DFT results

[r²SCAN] Mo self-diffusion along the coincidence interface of Mo(110) with Si-terminated 3C-SiC(111), matched at 6:5 surface cells, rotated by 19.5°, SiC strained by 2.3% and 0.2% (remark: this method missed its lab check; an idealized interface): Mo monovacancy formation energy = 1.09 eV, formation energy of the Mo self-interstitial atom (SIA) = 1.98 eV
[PBEsol] Mo self-diffusion along the Σ3 (110) twist grain boundary in bcc Mo (remark: the same calculation in r2SCAN missed its lab check): Mo monovacancy formation energy = 2.68 eV, formation energy of the Mo self-interstitial atom (SIA) = 6.62 eV